PET-MAD-S 1.6 (machine-learned potential) predicts that TiPtSi in Pnma (-1.5% biaxial strain in the (001) plane) has a lowest Γ-point phonon frequency excluding acoustic modes (imaginary reported as negative) of 75.19 cm-1.

PBEsol predicts that Na2Mg3P2S in P4/mmm, #123 (biaxial ε∥ = -1.6%, (001) plane) has a lowest Γ-point phonon frequency excluding acoustic modes (imaginary reported as negative) of 91.25 cm-1.

PBEsol gives AsGa3N4 in P3m1, #156 (at the lattice parameters of InGa3N4) a lowest Γ-point phonon frequency excluding acoustic modes (imaginary reported as negative) of -36.18 cm-1.

PBE gives wurtzite AlN in P63mc (-1% biaxial strain in the (10-10) plane) a lowest Γ-point phonon frequency excluding acoustic modes (imaginary reported as negative) of 236.7 cm-1 and an orientationally averaged electronic relative permittivity εr,∞ of 4.515. Measurements on unstrained AlN (P63mc) find an electronic permittivity of 4.6.

PET-OMat-S (machine-learned potential) predicts that AlGaPSb in Pm, #6 has a lowest Γ-point phonon frequency excluding acoustic modes (imaginary reported as negative) of 51.54 cm-1.

r²SCAN predicts that HfSiO4 in P-6m2, #187 (+2% (10-10) biaxial strain, out-of-plane dimension fixed) has a lowest Γ-point phonon frequency excluding acoustic modes (imaginary reported as negative) of 42.49 cm-1, an orientationally averaged electronic relative permittivity εr,∞ of 2.164 and a n∞ (orientational average) of 1.471. Experimentally, unstrained HfSiO4 (phase not stated) has an electronic permittivity of 3.8.

PET-OMAD-S (machine-learned potential) predicts that Al5In2P7 in R3m, #160 has a lowest Γ-point phonon frequency excluding acoustic modes (imaginary reported as negative) of 36.29 cm-1.

r²SCAN gives AlInZn2O5 in P63/mmc, #194 a lowest Γ-point phonon frequency excluding acoustic modes (imaginary reported as negative) of 31.30 cm-1, an orientationally averaged electronic relative permittivity εr,∞ of 3.796, a n∞ (orientational average) of 1.948 and a ne − no of -0.028.

ADP (force field) gives Nb5Zr in P2/m, #10 a lowest Γ-point phonon frequency excluding acoustic modes (imaginary reported as negative) of 83.80 cm-1.

MACE-MPA-0 (machine-learned potential) gives VTi in I41/amd, #141 a lowest Γ-point phonon frequency excluding acoustic modes (imaginary reported as negative) of -137.5 cm-1.

Stillinger-Weber (force field) gives Hg4CdS5 in Imm2, #44 a lowest Γ-point phonon frequency excluding acoustic modes (imaginary reported as negative) of 50.07 cm-1.

PET-OMAD-S (machine-learned potential) gives Ca2ZnO2Cl2 in I4/mmm (at 15 GPa) a lowest Γ-point phonon frequency excluding acoustic modes (imaginary reported as negative) of 129.9 cm-1.